Calculated properties

In3Ga5P2As6 (space group R3m, no. 160), +1.2% shear strain between [1-100] and [0001] by r²SCAN -> mean NN distance 2.470 Å, shortest P–neighbor distance in the first coordination shell 2.368 Å, distance from phosphorus to the furthest atom in its first coordination sphere 2.555 Å
Sc4AuCu3 (space group P4/mmm, no. 123), on the lattice of Sc4AuZn3 by r²SCAN -> mean NN distance 2.882 Å, ⟨d_NN⟩ (Cu site, 8-fold coordination) 2.886 Å
MgAg2SiTe4 (space group I-42m, no. 121), -3% biaxial strain in the (100) plane, other dimensions held by HSE -> mean NN distance 2.589 Å, shortest Ag–neighbor distance in the first coordination shell 2.720 Å, distance from silver to the furthest atom in its first coordination sphere 2.728 Å
Ga4SiGe3O14 (space group R-3m, no. 166), on the lattice of In4SiGe3O14 by r²SCAN -> mean NN distance 1.922 Å, average distance from the Ga site to its first coordination shell 2.281 Å
Ti2BN (space group Cmcm), +2.25% shear strain between [100] and [010] by r²SCAN -> mean NN distance 1.954 Å, shortest Ti–neighbor distance in the first coordination shell 2.002 Å, distance from titanium to the furthest atom in its first coordination sphere 2.175 Å
chalcopyrite CdGeP2 (space group I-42d), -3% biaxial strain in the (110) plane, other dimensions held by HSE -> mean NN distance 2.342 Å, shortest Ge–neighbor distance in the first coordination shell 2.288 Å, distance from germanium to the furthest atom in its first coordination sphere 2.299 Å
Hf4AsSnN2 (space group P-6m2, no. 187), on the lattice of Hf4AuSnN2 by r²SCAN -> mean NN distance 2.438 Å, ⟨d_NN⟩ (As site, 12-fold coordination) 2.996 Å
delafossite AgInO2 (space group R-3m, no. 166), +1.6% biaxial strain in the (11-20) plane, other dimensions held by GGA-PBEsol -> mean NN distance 2.120 Å, shortest Ag–neighbor distance in the first coordination shell 2.094 Å, distance from silver to the furthest atom in its first coordination sphere 2.094 Å
Ag2SiS3 (space group Cc, no. 9), -3% uniaxial strain along [010], other dimensions held by r²SCAN -> mean NN distance 2.227 Å, shortest Ag–neighbor distance in the first coordination shell 2.478 Å, distance from silver to the furthest atom in its first coordination sphere 2.614 Å
Nb2InC (space group R-3m, no. 166), on the lattice of Zr2InC by r²SCAN -> mean NN distance 2.496 Å, ⟨d_NN⟩ (Nb site, 3-fold coordination) 2.234 Å
BaAlGaSe4 (space group Ama2), +3% uniaxial strain along [001], other dimensions held by r²SCAN -> mean NN distance 2.558 Å, shortest Ga–neighbor distance in the first coordination shell 2.421 Å, distance from gallium to the furthest atom in its first coordination sphere 2.458 Å
Sn2Ge3SiN8 (space group R3m, no. 160), +1.5% uniaxial strain along [0001], other dimensions held by r²SCAN -> mean NN distance 1.944 Å, shortest Sn–neighbor distance in the first coordination shell 2.019 Å, distance from tin to the furthest atom in its first coordination sphere 2.150 Å
NaInSTe (space group Cc, no. 9), on the lattice of NaGaSTe by r²SCAN -> mean NN distance 2.555 Å, ⟨d_NN⟩ (In site, 2-fold coordination) 2.436 Å
MgAu5As (space group P4/mmm), on the lattice of MgPt5As by r²SCAN -> mean NN distance 2.621 Å, average distance from the Au site to its first coordination shell 2.779 Å
YbIn2Sb2 (space group P-3m1, no. 164), on the lattice of YbCd2Sb2 by r²SCAN -> mean NN distance 2.989 Å, ⟨d_NN⟩ (In site, 7-fold coordination) 3.158 Å
TaIr5 (space group C2/m), on the lattice of TaPt5 by r²SCAN -> mean NN distance 2.757 Å, ⟨d_NN⟩ (Ir site, 12-fold coordination) 2.801 Å
TiAu2Zn (space group P4/mmm, no. 123), on the lattice of ScAu2Zn by GGA-PBEsol -> mean NN distance 2.804 Å, ⟨d_NN⟩ (Ti site, 14-fold coordination) 3.002 Å
Sr2CaSe3 (space group P-3m1, no. 164), on the lattice of Sr2CaS3 by r²SCAN -> mean NN distance 2.950 Å, ⟨d_NN⟩ (Se site, 6-fold coordination) 2.968 Å
TiPdPtGa (space group F-43m), on the lattice of TiPdNiGa by r²SCAN -> mean NN distance 2.614 Å, ⟨d_NN⟩ (Pt site, 8-fold coordination) 2.614 Å
ScIr2Ga (space group Fm-3m, no. 225), +2% biaxial strain in the (110) plane, other dimensions held by r²SCAN -> mean NN distance 2.707 Å, shortest Ir–neighbor distance in the first coordination shell 2.705 Å, distance from iridium to the furthest atom in its first coordination sphere 2.748 Å
Ti4AuC2S (space group P-6m2, no. 187), on the lattice of V4AuC2S by r²SCAN -> mean NN distance 2.192 Å, ⟨d_NN⟩ (Ti site, 3-fold coordination) 2.079 Å
GeSi3C4 (space group P-4m2), +3% uniaxial strain along [001], other dimensions held by r²SCAN -> mean NN distance 1.918 Å, shortest Ge–neighbor distance in the first coordination shell 1.977 Å, distance from germanium to the furthest atom in its first coordination sphere 1.977 Å
CdCN2 (space group R-3m, no. 166), +3% shear strain between [0001] and [11-20] by HSE -> mean NN distance 1.515 Å, shortest C–neighbor distance in the first coordination shell 1.226 Å, distance from carbon to the furthest atom in its first coordination sphere 1.226 Å
SrPtTeO6 (space group P312, no. 149), -4.5% biaxial strain in the (0001) plane, other dimensions held by r²SCAN -> mean NN distance 1.974 Å, shortest O–neighbor distance in the first coordination shell 1.911 Å, distance from oxygen to the furthest atom in its first coordination sphere 1.975 Å